Computed values

According to r2SCAN meta-GGA, the Pb_{Al} defect in AlIn2PSb2 (space group I-4m2) (1/5 substitution) has a calculated highest occupied to lowest unoccupied eigenvalue gap of 0.000 eV.
According to DFT-LDA, the (110) surface of SrCaMgP2 (space group Cmc21) (8.2 Å film) (remark: doubtful: it includes the strain energy of another functional's geometry) has a surface energy per unit area of 1.14 J/m².
At the r2SCAN meta-GGA level, a neutral Ta vacancy (next to 1 Cr, 9 Ta and 4 W) in Ta4WCr (space group P4/mmm) (24-atom cell, from the pure elements) shows an energy of formation of 4.15 eV.
According to r2SCAN meta-GGA, the (11-20) surface plane of InGaAlAs3 (indium gallium aluminum arsenide) (space group P3m1) (6.2 Å thin film) has a surface energy per unit area of 0.71 J/m².
According to PET-OMAD-S (machine-learned potential), the V-Al compound V5Al3 (space group I4/mmm) (remark: doubtful: the cell is unstable against strain in DFT) has an elastic tensor component C11 of 155.2 GPa, an elastic tensor component C12 of 192.4 GPa, an elastic tensor component C13 of 122.7 GPa, an elastic tensor component C33 of 236.2 GPa and an elastic tensor component C44 of 100.7 GPa.
At the HSE06 hybrid DFT level, CdCu2GeS2Te2 (space group C2) shows a calculated maximum bandgap in the neighbourhood of the Fermi energy of 1.142 eV and a calculated highest occupied to lowest unoccupied eigenvalue gap of 1.142 eV.
According to DFT (PBEsol), a thin (010)-oriented layer of Ca2MnO4 (calcium manganese oxide) (≈14-Å-thick layer with the outermost Ca substituted by Pb, indices in the ordered crystal's lattice basis) has a CBM depth below vacuum of 3.71 eV.
At the HISS level, the (11-20) surface of YAgAl4Ge2 (space group R-3m) (6.3 Å film) (remark: doubtful) shows a CBM depth below vacuum of 3.95 eV.
At the rev-vdW-DF2 level, the (100) surface plane of BaCuAs (barium copper arsenide) (space group I41md) (11.0 Å thin film) (remark: doubtful: it includes the strain energy of another functional's geometry) shows a surface energy per unit area of 0.98 J/m².
At the HSE06 hybrid DFT level, AgZnGa (space group P3m1) shows a density of states within about 0.2 eV of the Fermi energy of 0.240 states/eV per atom and a ⟨vF⟩ of 12.96 10⁵ m/s.
According to optB88-vdW, the v_{Ge}^{0} defect (site 2 of 2) in Mo12PtGe3 (molybdenum platinum germanide) (space group Pmmm) (supercell size: 32 atoms) has a density of states within about 0.4 eV of the Fermi energy of 0.606 states/eV per atom.
According to DFT (PBEsol), the v_{Zn}^{0} defect (next to 1 Au, 1 Sr and 12 Zn) in Sr-Au-Zn compound SrAuZn11 (space group P-1) (supercell size: 26 atoms) has a density of states within about 0.4 eV of the Fermi energy of 0.339 states/eV per atom.
At the r2SCAN meta-GGA level, a neutral Zr vacancy (site 1 of 2) in Lu4Zr3O12 (space group P-1) (38-atom cell) (remark: doubtful: two programs disagree under PBEsol) shows a M_tot per cell of 4 μ_B and a largest atomic spin magnetic moment of 0.753 μ_B.
According to DFT (PBEsol), the In_{Cd} defect in Hg3CdSTe3 (space group R3m) (1/4 substitution) has a substitution energy of 0.45 eV.
According to DFT (PBEsol), Sn3Ge2C3 (space group R3m) has an enthalpy of formation of 0.76 eV/atom.
At the DFT-LDA level, the (101) surface plane of Nb5Te4 (niobium telluride) (space group I4/m) (6.8 Å thin film) shows an E_vac − EF of 4.01 eV.